| crystal | case | functional | remark | result |
|---|---|---|---|---|
| GaEt3 adsorbed on bare CoSi2(111), ending in a Si-Co-Si trilayer | coverage 0.91 per nm², reacted: split into GaC4H10 (on Co and Si) and C2H5 (on Si), 1 Ga-C bond opened | rev-vdW-DF2 | not checked against measurements; other products may be lower | reactive chemisorption energy, gas-phase reference (negative = exothermic) -2.33 eV |
| amorphous Si4O5N2 | one Ne atom, at one cell's lowest site, centred 2.85 Å from the nearest atom of the undisturbed glass, closest contact Ne to O 2.87 Å, at rest | r²SCAN+rVV10 | a learned potential made the glass | Bader effective charge of neon -0.02 e; greatest distance moved by any atom of the glass 0.02 Å; strain energy stored in the glass 0.00 eV |